Computed values

We ran N12 on AuTaO3 (space group R-3c, #167) and found that its formation energy per atom is -1.65 eV atom⁻¹.